DFT results

r2SCAN predicts that the neutral N vacancy (VN) in ZnAlON (space group #26) (N-rich) has a formation enthalpy of 4.3 eV. HSE06 gives P replacing Te next to P replacing Te (PTe–PTe) in CdTe (remark: a lower state of P_Te–P_Te(+1) may be missing) a total spin moment for q = +1 of 1 Bohr magnetons. r2SCAN gives the (100) η-Nb3Cr3C surface (terminated by a half-occupied layer of Cr2C2, with 2 Cr beneath) a surface relaxation Δz of the outer Cr atoms (relative to the slab center, outward positive) of -0.39 Å and a surface relaxation Δz of the outer C atoms (relative to the slab center, outward positive) of -0.20 Å. r2SCAN gives the (001) surface of NdRhSi2 (space group Cmcm) (ending in NdRhSi2 over NdRhSi2) an E_vac − EF of 3.9 eV. r2SCAN+rVV10 with HSE06 band edges gives interstitial Se in Sb8Se3S9 (space group P-1) (remark: further charges may be stable) a 0–0 transition energy for electron capture starting from charge state +2 of 0.91 eV, a reorganization energy for electron capture by the q = +2 defect of 0.82 eV, a mean phonon energy of the q → q − 1 electron-capture transition with q = +2 of 14 meV, a lower limit of the Huang-Rhys parameter for electron capture at q = +2 of 59.1 and a configuration-coordinate crossing-point barrier for electron capture by the +2 charge state of 0.00 eV. r2SCAN+rVV10 gives BaSe2 (space group #139) a smallest selenium–selenium separation d_min of 2.40 Å and a minimum barium–selenium bond distance d_min of 3.35 Å. r2SCAN gives an isolated S impurity in CoNiSi4 (space group #123) (remark: it replaces Si; with a chemical potential of -0.32 eV for the replaced atom) a solution energy relative to the elemental solute of 1.14 eV. r2SCAN+rVV10 gives the (101) USb2O6 surface (space group #12) (terminated by O (out of SbO2), with O, SbO (out of SbO2) and U beneath) a surface relaxation Δz of the outer O atoms (relative to the slab center, outward positive) of -0.12 Å. r2SCAN predicts that interstitial Fe diffusion in orthorhombic Si2N2O (q=0, unpaired electrons: 2) (remark: this method missed its lab check) has an energy barrier to migration along [0 0 1] of 0.48 eV. r2SCAN gives N replacing O next to the Al vacancy (NO–VAl) in alpha-Al2O3 (space group #167) (remark: N_O–v_Al(-4) may not be converged; N_O–v_Al can rearrange into a lower defect) an ε(−3/−4) − Ev of 3.62 eV. r2SCAN+U predicts that a random alloy of Ba5V2.5Cr2.5O14 (space group P-3m1) (remark: The cell didn't keep the structure that is given, since the atoms of one kind of site moved 0.15 Å together, so its values are those of a distorted form) has a V/N of 14 A^3/atom. r2SCAN with HSE06 band edges predicts that Zr replacing Bi (ZrBi) in CsBiF6 (space group #148) (in the growth that favours it most) has a midgap formation energy of 1.95 eV. r2SCAN with HSE06 band edges predicts that F on S's site in BaPt2S3 (space group P41212) (site 8b at 0.17 0.26 0.75, in the growth that favours it most) (remark: further charges may be stable) has a defect formation energy of the +1 charge state for EF at the valence band edge of 1.45 eV, a defect formation energy of the 0 charge state for EF at the valence band edge of 2.44 eV and a defect formation energy of the -1 charge state for EF at the valence band edge of 3.29 eV. r2SCAN+rVV10 with HSE06 band edges predicts that a Se antisite on the Zn site (SeZn) in HgZn2Se3 (space group #9) (site 4a at 0.0 0.42 0.0) has a 0–0 transition energy for electron capture starting from charge state +1 of 0.90 eV, a reorganization energy for electron capture by the q = +1 defect of 0.40 eV, a mean phonon energy of the q → q − 1 electron-capture transition with q = +1 of 20 meV, a lower limit of the Huang-Rhys parameter for electron capture at q = +1 of 20.1, a configuration-coordinate crossing-point barrier for electron capture by the +1 charge state of 0.16 eV and a vertical emission energy for radiative electron capture by the +1 state of 0.50 eV. r2SCAN with HSE06 band edges gives N replacing O (NO) in YAM (Y4Al2O9) (site 4e at 0.43 0.24 0.62) a PL FWHM (300 K, electron capture, initial charge 0) of 0.76 eV. HSE06 predicts that TlAsO3 (space group R-3) has a theoretical Eg (1L) of 4.52 eV. r2SCAN+rVV10 gives Bi2Te3 (space group Fmm2) an ionisation energy of the monolayer of 5.56 eV, a depth of the monolayer conduction band minimum below the vacuum level of 4.40 eV, an out-of-plane distance between a layer's outermost nuclei of 7.62 Å, an interlayer distance in the bulk crystal of 10.86 Å and a shortest interlayer contact of 3.91 Å. r2SCAN+rVV10 with HSE06 band edges gives a Rb self-interstitial (Rb_i) in RbDyS2 (space group #166) (remark: 4f levels left out) an ε(+1/0) − Ev of 3.13 eV and a donor ionization energy (+1/0) of 0.06 eV. r2SCAN with HSE06 band edges predicts that the Y vacancy (VY) in Y3CuO6 (space group #2) (site 2i at 0.39 0.47 0.73) (remark: further charges may be stable) has a number of unpaired electrons in the +2 charge state of 1, a number of unpaired electrons in the +1 charge state of 2, a number of unpaired electrons in the 0 charge state of 1, a number of unpaired electrons in the -1 charge state of 0.00, a number of unpaired electrons in the -2 charge state of 1 and a number of unpaired electrons in the -3 charge state of 0.00. r2SCAN+rVV10 predicts that the neutral H vacancy (VH) in C12H8CdN8S2 (space group #2) (site 2i at 0.43 0.51 0.23, H-rich) has a formation enthalpy of 2.7 eV. r2SCAN+U predicts that the (130) surface of MgCr2O4 (space group Cmcm) (ending in O over Mg) has a γ_surf of 1.5 J m-2. r2SCAN+rVV10 gives the (001) beta-K2SO4-type Cs2ZnCl4 surface (Cs-terminated, with 2 Cl beneath) a γ_surf of 0.2 J m-2. r2SCAN gives the (110) surface of YPd3S4 (space group Pm-3n) (ending in half a plane of Pd over YS2) an E_vac − EF of 4.2 eV. r2SCAN gives the (001) Pt3Ge surface (space group #140) (terminated by a half-occupied layer of Pt, with PtGe beneath) an average surface stress (fxx + fyy)/2 (positive in tension) of 0.4 N/m.